DFT results

According to r²SCAN + Landauer transport, Cl at the Σ9 (111)/(-1-15)[1-10] asymmetric tilt grain boundary in fcc Cu (substituted for Cu, areal solute concentration 3.01 atoms/nm²) (remark: this method missed its lab check on pure metals' clean boundaries; a lower structure may exist; the solute changed the boundary's structure; may not be converged) has a specific resistance added to the clean boundary's of 0.325 fΩ m², a specific resistance of 0.468 fΩ m², a mean electron reflection probability (incident from the (111) grain) of 34.0 %, a mean electron reflection probability (incident from the (-1-15) grain) of 34.9 % and a Landauer conductance per area of 0.7359 ×10¹⁵ S/m².